Calculated properties

the Σ49 (853)[-111] symmetric tilt grain boundary in fcc Cu by DFT-r2SCAN -> largest cavity radius, center to nearest nucleus 1.98 Å
the Σ5 (740)/(810)[001] asymmetric tilt grain boundary in fcc Al by DFT-r2SCAN -> largest cavity radius, center to nearest nucleus 2.31 Å
Σ19 (116) symmetric tilt boundary about [1-10] in RuAl with the CsCl structure by DFT-r2SCAN -> largest cavity radius, center to nearest nucleus 1.97 Å